First-principles data

Crystal & Space group & Functional & Formation energy [eV/atom] \\
\hline
NaAlGa & P4/nmm & PBE+D3(BJ) & -0.08 \\
Na$_2$Cr$_2$MnO$_7$ & P-42$_1$m, No. 113 & PBE+U & -1.91 \\